Q: What does r2SCAN-D4/SMD//B3LYP-D4 give for Ge–Te bond oxidation in GeH$_{2}$(OH)-TeGeH$_{3}$ (GeTe cluster model) by aqueous H$_{2}$O$_{2}$ (multistep oxidation in 1 M etchant with 3 extra explicit solvent waters) (remark: this method missed its lab check)?
A: The Gibbs free energy of association of the separated reactants into the reactant complex at 25 °C is 17.3 kJ mol⁻¹, the Gibbs energy of the first transition state relative to the separated reactants (Te-O forms, O-O breaks and H transfer, 25 °C) is 55.4 kJ/mol, the Gibbs energy of the first intermediate relative to the separated reactants (with the bond whole after the oxidant has split, 25 °C) is -127.8 kJ/mol, the Gibbs energy of the second intermediate relative to the separated reactants (with the bond whole after the oxidant has split, 25 °C) is -158.9 kJ/mol, the Gibbs free energy at 25 °C of the 3rd activated complex (Te-O bond making plus 2 hydrogen transfers) minus that of the isolated reactants is -139.1 kJ mol⁻¹ and the Gibbs energy of the third intermediate relative to the separated reactants (with the bond whole after the oxidant has split, 25 °C) is -150.7 kJ/mol.

Task: estimate the r2SCAN+rVV10//rev-vdW-DF2 result for the RuO$_{4}$ adsorbate on Ru(10-11) (remark: the same calculation in rev-vdW-DF2 missed its lab check on binding energies; some starts fell apart, so it may be short-lived).
Answer: harmonic free energy of adsorption at 10 Pa and 200 °C -5.75 eV, harmonic free energy of adsorption at 10 Pa and 300 °C -5.50 eV and harmonic free energy of adsorption at 10 Pa and 400 °C -5.24 eV

Q: What does r2SCAN+rVV10 give for one Al atom on free-standing monolayer GaSe with one Se vacancy in the upper face (remark: this method missed its lab check; a lower state that displaces an atom of the sheet isn't counted)?
A: The E$_{bind}$ at the most favourable binding site, free-atom reference, positive when bound is 2.90 eV, the energy of the Al atom at its global minimum site, bulk Al as reference is 0.83 eV and the most favorable site energy, adatom on the perfect sheet as reference is -2.11 eV.

Task: estimate the harmonic transition-state theory on optB88-vdW//rev-vdW-DF2 result for CH$_{3}$CHC(a) → CH$_{2}$CHC(a) + H(a) on the Si-terminated (10-12) face of TaSi$_{2}$ (remark: the same calculation in rev-vdW-DF2 missed its lab check on barriers).
Answer: log10 of the rate constant of the forward reaction in s⁻¹ at 200 °C 4.0, log10 of the rate constant of the forward reaction in s⁻¹ at 300 °C 5.5 and log10 of the rate constant of the forward reaction in s⁻¹ at 400 °C 6.6

Q: What does r2SCAN+rVV10 give for cerium-doped Hf$_{0.25}$Zr$_{0.75}$O$_{2}$, orthorhombic, space group Pbcn (No. 60), 3.12% cation-site doping (zero stress, one Zr$_{24}$Hf$_{7}$CeO$_{64}$ special quasirandom structure (SQS))?
A: The effective CN of Ce is 5.9, the mean bond length around Ce is 2.236 angstrom, the effective CN of Zr is 5.7, the mean bond length around Zr is 2.096 angstrom, the effective CN of Hf is 5.8 and the mean bond length around Hf is 2.084 angstrom.

Q: What does harmonic transition-state theory on rev-vdW-DF2 give for HCOOH* → HCOO* + H* on Mo(110) precovered with 2.7 CH$_{2}$CHCH$_{2}$/nm² (A = 1.12 nm²) (remark: this method missed its lab check on clean surfaces' barriers; the barrier may be too high, as the path starts above the reactants' lowest state; any barrier to entering the layer is left out)?
A: The log10 of the reactive sticking coefficient at 300 °C, neglecting site blocking by the layer is 0.0.

Q: What does r²SCAN give for a Ga atom (bonded to 5 O; 3.75 Å from the defect) at an O vacancy (charge 0; the missing O was bonded to 1 In and 2 Ga; nearest metals In at 1.6 Å, Ga at 1.7 Å, Ga at 2.1 Å, Ga at 3.5 Å and Ga at 3.7 Å) in amorphous In-Ga-Zn oxide (In:Ga:Zn = 1:2:1) (remark: such values missed their lab check; a learned potential made the glass)?
A: The NQCC C_Q for Ga-71 is 15.0 MHz and the asymmetry parameter of the nuclear quadrupole interaction is 0.48.

Q: What does r2SCAN+rVV10 give for polar orthorhombic (Pca21) HfO2 with Al on 6.25% of the cation sites, Si on 3.12% of the cation sites and compensating vacancies on 1.56% of the O sites (stress-free, one quasi-random Hf29Al2SiO63 cell, single domain, axis 1 the long one and 3 along the polarization as counted from fluorite) (remark: not checked against measurements)?
A: The elastic stiffness C$_{44}$ is 77 GPa, the elastic stiffness C$_{55}$ is 21 GPa and the elastic stiffness C$_{66}$ is 94 GPa.